Computed values

Formula  Theory  Shortest bond from adsorbate O to surface Al [Å]  Shortest bond from adsorbate O to surface Co [Å]  Shortest bond from adsorbate C to surface Co [Å]  Shortest bond from adsorbate C to surface Al [Å]  Longest O-C bond length within the adsorbate [Å]  O-H bond length within the adsorbate [Å]
COOH adsorbed on the Al/Co-terminated CoAl(110) surface  rev-vdW-DF2  1.93  2.17  1.84  2.49  1.34  0.98